We ran PBEsol ΔSCF on r2SCAN geometries on a hydrogen interstitial in hexagonal boron nitride (at the measured lattice, charge -1, atom: B with 1 H at 1.21 Å and 3 N at 1.54 Å, 1.2 Å from the defect) (remark: such values missed their lab check, which had only other elements) and found that its binding-energy shift of the B 1s photoemission peak from its position in the defect-free material is -2.54 eV.